amorphous SiO2 with 4.1 OH per nm², reaction O-H* + HfCl4 → O-HfCl3* + HCl at a full inhibitor layer of tris(dimethylamino)(methyl)silane (bound by SiMe(NMe2)3 + H* → SiC5H15N2* + C2H7N; 1.4 per nm²), less one molecule per cell,, 1.45 nm² cell, gas at 10 Pa by transition-state theory on ωB97M-V//r2SCAN+rVV10 (remark: not checked against measurements; one patch of a glass that a learned potential made; the slab has a lower form; with estimated vibrations) → Arrhenius activation energy Ea with the adsorbed state as initial state, T = 250 °C 0.73 eV, log10 of the rate constant from the adsorbed state in s⁻¹ at 250 °C 6.1, lg(k_rev/s⁻¹), T = 250 °C 8.8, −kB d ln k_des/d(1/T) of the gaseous product at 250 °C 0.42 eV, log10(k_des/s⁻¹) of the gaseous product at 250 °C 11.5, log10 of the reactive sticking coefficient at 250 °C 0.0
O-bound Ru(CO)3(TMM·H) complex from the reaction of Ru(TMM)(CO)3 (TMM = trimethylenemethane) with surface O-H on amorphous Al2O3 having 7.2 OH per nm², reaction Ru(CO)3(tmm·H)* + H2 → Ru(CO)2(tmm·H)(H2)* + CO, cell footprint 1.11 nm², gas pressure set to 10 Pa by transition-state theory on r2SCAN+rVV10 (remark: not checked against measurements; a higher saddle may lie on the way; a lower path may exist; one patch of a glass that a learned potential made; the ligand could probably leave far faster unaided; the precursor's own reaction is doubtful; the saddle covers only part of the step; the saddle may be that of another motion; the slab has a lower form; with estimated vibrations) → Arrhenius activation energy Ea with the adsorbed state as initial state, T = 250 °C 1.51 eV, log₁₀ of the Arrhenius prefactor for the surface reaction starting from the adsorbed state, in s⁻¹, at 250 °C 14.4, log10 of the rate constant from the adsorbed state in s⁻¹ at 250 °C -0.2, lg(k_rev/s⁻¹), T = 250 °C 9.4, log10 of the reactive sticking coefficient at 250 °C -13.0
bare TiN(100), reaction Mo(cht)(CO)3 → C10H7MoO3* + H* (by C-H scission, on the surface's metal atoms; Mo(cht)(CO)3 = tricarbonyl(cycloheptatriene)molybdenum) at a full inhibitor layer of acetic acid (bound by AcOH → C2H3O2* + ½ H2; 5.6 per nm²), 1.78 nm² cell, gas at 10 Pa by transition-state theory on optB88-vdW//r2SCAN+rVV10 (remark: not checked against measurements; from a constrained structure, not a true saddle; with estimated vibrations) → Arrhenius activation energy Ea with the adsorbed state as initial state, T = 250 °C 3.91 eV, log10 of the rate constant from the adsorbed state in s⁻¹ at 250 °C -26.9, log10 of the reactive sticking coefficient at 250 °C -38.7
amorphous Si3N4 with 4.3 NH2 and 4.3 NH per nm², reaction N-H* + Ru(cymene)(chd) → N-Ru(cymene)(chd·H)* (Ru(cymene)(chd) = (1,3-cyclohexadiene)(p-cymene)ruthenium), 1.16 nm² cell, gas at 10 Pa by transition-state theory on HSE06-D3(BJ)//r2SCAN+rVV10 (remark: r2SCAN+rVV10 missed its lab check on sticking probabilities; a lower path may exist; crowded by its periodic images; its edge-sharing tetrahedra may be unusually reactive; one patch of a glass that a learned potential made; the slab has a lower form) → Arrhenius activation energy Ea with the adsorbed state as initial state, T = 250 °C 1.70 eV, log10 of the rate constant from the adsorbed state in s⁻¹ at 250 °C -2.7, lg(k_rev/s⁻¹), T = 250 °C 6.4, log10 of the one-way (forward) rate per site in s⁻¹ at 250 °C, with no reverse reaction -6.8
bare Mo(110), reaction MoCl5 → MoCl4* + Cl* at a full inhibitor layer of pentanenitrile (bound by BuCN → C5H8N* + ½ H2; 2.6 per nm²), less one molecule per cell,, 1.54 nm² cell, gas at 10 Pa by transition-state theory on r2SCAN+rVV10 (remark: not checked against measurements; with estimated vibrations) → Arrhenius activation energy Ea with the adsorbed state as initial state, T = 400 °C 0.22 eV, log₁₀ of the Arrhenius prefactor for the surface reaction starting from the adsorbed state, in s⁻¹, at 400 °C 13.2, log10 of the rate constant from the adsorbed state in s⁻¹ at 400 °C 11.6, lg(k_rev/s⁻¹), T = 400 °C 11.1, log10 of the one-way (forward) rate per site in s⁻¹ at 400 °C, with no reverse reaction 4.1
hydroxylated monoclinic ZrO2(-111), with 4.5 bridging OH per nm², carrying the product of Mo(CO)6 → Mo(CO)5* + CO, reaction Mo(CO)5* + H2 → Mo(CO)5(H2) (which leaves the surface), 1.33 nm² cell, gas at 10 Pa by transition-state theory on optB88-vdW//r2SCAN+rVV10 (remark: not checked against measurements) → Arrhenius activation energy Ea with the adsorbed state as initial state, T = 250 °C 0.98 eV, log10 of the rate constant from the adsorbed state in s⁻¹ at 250 °C 3.1, lg(k_rev/s⁻¹), T = 250 °C 10.5, −kB d ln k_des/d(1/T) of the gaseous product at 250 °C 0.62 eV, log10(k_des/s⁻¹) of the gaseous product at 250 °C 12.2, log10 of the reactive sticking coefficient at 250 °C -10.1
amorphous TiO2 with 4.1 OH per nm², reaction O-H* + butanal → O-(butanal·H)*, 1.46 nm² cell, gas at 10 Pa by transition-state theory on HSE06-D3(BJ)//r2SCAN+rVV10 (remark: r2SCAN+rVV10 missed its lab check on sticking probabilities; one patch of a glass that a learned potential made) → Arrhenius activation energy Ea with the adsorbed state as initial state, T = 250 °C 0.51 eV, log10 of the rate constant from the adsorbed state in s⁻¹ at 250 °C 7.0, lg(k_rev/s⁻¹), T = 250 °C 9.9, log10 of the one-way (forward) rate per site in s⁻¹ at 250 °C, with no reverse reaction 4.1
pristine W(110), reaction HfCl4 → HfCl3* + Cl* at a full inhibitor layer of trimethoxy(phenyl)silane (bound by SiPh(OMe)3 → SiC9H13O3* + ½ H2; 1.3 per nm²), less one molecule per cell,, cell footprint 1.48 nm², gas pressure set to 10 Pa by transition-state theory on r2SCAN+rVV10 (remark: not checked against measurements; with estimated vibrations) → Arrhenius activation energy Ea with the adsorbed state as initial state, T = 250 °C 0.12 eV, log₁₀ of the Arrhenius prefactor for the surface reaction starting from the adsorbed state, in s⁻¹, at 250 °C 13.1, log10 of the rate constant from the adsorbed state in s⁻¹ at 250 °C 12.0, lg(k_rev/s⁻¹), T = 250 °C 11.3, log10 of the one-way (forward) rate per site in s⁻¹ at 250 °C, with no reverse reaction 4.1
amorphous Ta2O5 with 4.7 OH per nm², reaction O-H* + Mo(NMe2)4 → O-Mo(NMe2)3* + HNMe2 (with further changes of bonds; Mo(NMe2)4 = tetrakis(dimethylamido)molybdenum), 1.27 nm² cell, gas at 10 Pa by transition-state theory on HSE06-D3(BJ)//r2SCAN+rVV10 (remark: r2SCAN+rVV10 missed its lab check on sticking probabilities; a spin crossing wasn't calculated; its electronic state is in doubt; one patch of a glass that a learned potential made; the path was followed in a higher electronic state; the slab has a lower form; with estimated vibrations) → Arrhenius activation energy Ea with the adsorbed state as initial state, T = 250 °C 1.05 eV, log10 of the rate constant from the adsorbed state in s⁻¹ at 250 °C 9.0, log10 of the reactive sticking coefficient at 250 °C -3.0
bare Ru(0001), reaction hexyne → C6H9* + H* (by C-H scission; hexyne = 3-hexyne), 1.01 nm² cell, gas at 10 Pa by transition-state theory on optB88-vdW//r2SCAN+rVV10 (remark: r2SCAN+rVV10 missed its lab check on sticking probabilities) → Arrhenius activation energy Ea with the adsorbed state as initial state, T = 250 °C 0.32 eV, log10 of the rate constant from the adsorbed state in s⁻¹ at 250 °C 10.1, lg(k_rev/s⁻¹), T = 250 °C 7.2, log10 of the reactive sticking coefficient at 250 °C 0.0
amorphous HfO2 with 6.7 OH per nm², reaction O-H* + GaMe3 → O-GaMe2* + CH4 (GaMe3 = trimethylgallium), 1.19 nm² cell, gas at 10 Pa by transition-state theory on HSE06-D3(BJ)//r2SCAN+rVV10 (remark: r2SCAN+rVV10 missed its lab check on sticking probabilities; one patch of a glass that a learned potential made) → Arrhenius activation energy Ea with the adsorbed state as initial state, T = 250 °C 0.54 eV, log10 of the rate constant from the adsorbed state in s⁻¹ at 250 °C 6.9, lg(k_rev/s⁻¹), T = 250 °C -6.0, log10 of the reactive sticking coefficient at 250 °C -0.4
bare C54-phase TiSi2(001), reaction Hf(NMe2)4 → C8H23HfN4* + H* (by C-H scission; Hf(NMe2)4 = tetrakis(dimethylamido)hafnium) at a full inhibitor layer of butanal (bound by butanal → C4H7O* + H*; 3.8 per nm²), less one molecule per cell,, cell footprint 1.57 nm², gas pressure set to 10 Pa by transition-state theory on optB88-vdW//r2SCAN+rVV10 (remark: not checked against measurements; the inhibitors move aside, over an unknown barrier; the slab has a lower form; with estimated vibrations) → Arrhenius activation energy Ea with the adsorbed state as initial state, T = 250 °C 1.31 eV, log10 of the rate constant from the adsorbed state in s⁻¹ at 250 °C -4.5, log10 of the reactive sticking coefficient at 250 °C -11.1